{"formula": "Sc–O bond cleavage in Sc(OH)F(H2O)-OSc(OH)2(H2O) (a cluster model of Sc2O3) by HF2⁻ in aqueous solution", "case": "with 3 extra explicit water molecules and 1 M etchant, route where the new group first attaches to the metal", "xc": "ωB97M-V/SMD//B3LYP-D4", "remark": "this method missed its lab check; includes the metal's uptake of water; the metal may hold too few waters; forms with a further bridge, which can be much lower, were left out", "electronic energy of the post-reaction complex with respect to the separated reactants [kJ mol⁻¹]": -206.9}
{"formula": "the aqueous cleavage of the Ga-O bond of Ga(OH)2(H2O)-OGa(OH)2(H2O) (a cluster model of Ga2O3) by two HF", "case": "3 further explicit waters, etchant at 1 mol/L, its parts already together, a path on which the metal first binds the new group", "xc": "ωB97M-V/SMD//B3LYP-D4", "remark": "this method missed its lab check; includes the metal's uptake of water; the metal may hold too few waters; forms with a further bridge, which can be much lower, were left out", "electronic energy of the post-reaction complex with respect to the separated reactants [kJ mol⁻¹]": -134.6}
{"formula": "aqueous cleavage of the Si-O bond of SiF2-O in the ring SiF2O(SiH2O)2 (a cluster model of strained SiO2) by acid hydrolysis with H3O⁺", "case": "3 extra explicit H2O, [etchant] = 1 M, associative pathway", "xc": "ωB97M-V/SMD//B3LYP-D4", "remark": "this method missed its lab check; probably too high, as the hydronium must stay beside the bond", "electronic energy of the post-reaction complex with respect to the separated reactants [kJ mol⁻¹]": -27.0}
{"formula": "HCl-induced splitting of Al(OH)2(H2O)-SbH2 (AlSb model cluster) at its Al–Sb bond under aqueous conditions", "case": "3 extra explicit H2O, [preassociated etchant] = 1 M, via initial coordination of the entering group to the metal", "xc": "ωB97M-V/SMD//B3LYP-D4", "remark": "this method missed its lab check; includes the metal's uptake of water; the metal may hold too few waters", "electronic energy of the post-reaction complex with respect to the separated reactants [kJ mol⁻¹]": -137.5}
{"formula": "F⁻-induced Si–Si bond scission in the silicon model cluster Si(OH)3–SiH3 in water", "case": "4 extra explicit H2O, [etchant] = 1 M, associative pathway", "xc": "ωB97M-V/SMD//B3LYP-D4", "remark": "this method missed its lab check", "electronic energy of the post-reaction complex with respect to the separated reactants [kJ mol⁻¹]": -151.1}
{"formula": "aqueous-phase scission of the tungsten–oxygen bond in WO2(OH)-OWO2OH (a molecular model for WO3) by the F⁻ ion", "case": "with 3 extra explicit water molecules and 1 M etchant, route where the new group first attaches to the metal", "xc": "ωB97M-V/SMD//B3LYP-D4", "remark": "this method missed its lab check; includes the metal's uptake of water; the metal may hold too few waters; forms with a further bridge, which can be much lower, were left out", "electronic energy of the post-reaction complex with respect to the separated reactants [kJ mol⁻¹]": -123.7}
{"formula": "cleavage of the Al-O bond in Al(OH)2(H2O)-OSi(OH)3 (a model cluster for Al silicate) by aqueous HF", "case": "with 3 extra explicit water molecules and 1 M etchant, route where the new group first attaches to the metal", "xc": "ωB97M-V/SMD//B3LYP-D4", "remark": "this method missed its lab check; includes the metal's uptake of water; the metal may hold too few waters; forms with a further bridge, which can be much lower, were left out", "electronic energy of the post-reaction complex with respect to the separated reactants [kJ mol⁻¹]": -97.6}
{"formula": "Si–N bond-breaking reaction between OH⁻ and a cluster mimicking silicon nitride (Si(NHSiH3)(OH)2-NHSiH3) under aqueous conditions", "case": "3 extra explicit H2O, [etchant] = 1 M, associative pathway", "xc": "ωB97M-V/SMD//B3LYP-D4", "remark": "this method missed its lab check", "electronic energy of the post-reaction complex with respect to the separated reactants [kJ mol⁻¹]": -109.8}
{"formula": "H3PO4-assisted aqueous reaction of H2O with the ring cluster Si(OH)2NH(SiH2NH)3 (a model of silicon nitride) that breaks the Si–N bond of Si(OH)2-NH", "case": "3 extra explicit H2O, [etchant] = 1 M, associative pathway", "xc": "ωB97M-V/SMD//B3LYP-D4", "remark": "this method missed its lab check", "electronic energy of the post-reaction complex with respect to the separated reactants [kJ mol⁻¹]": -100.1}
{"formula": "reaction SiH2(OH)-SiF3 + HF (Si-Si cleavage, aqueous, Si cluster model)", "case": "3 extra explicit H2O, [etchant] = 1 M, associative pathway", "xc": "ωB97M-V/SMD//B3LYP-D4", "remark": "this method missed its lab check", "electronic energy of the post-reaction complex with respect to the separated reactants [kJ mol⁻¹]": -160.5}
{"formula": "the aqueous cleavage of the Si-N bond of Si(NH2)2(OH)-NHSiH3 (a cluster model of silicon nitride) by H2F3⁻", "case": "3 further explicit waters, etchant at 1 mol/L, associative path", "xc": "ωB97M-V/SMD//B3LYP-D4", "remark": "this method missed its lab check", "electronic energy of the post-reaction complex with respect to the separated reactants [kJ mol⁻¹]": -158.6}
{"formula": "Ga–P bond cleavage in Ga(OH)2(H2O)-PH2 (a cluster model of GaP) by HF2⁻ in aqueous solution", "case": "with 3 extra explicit water molecules and 1 M etchant, route where the new group first attaches to the metal", "xc": "ωB97M-V/SMD//B3LYP-D4", "remark": "this method missed its lab check; includes the metal's uptake of water; the metal may hold too few waters", "electronic energy of the post-reaction complex with respect to the separated reactants [kJ mol⁻¹]": -106.3}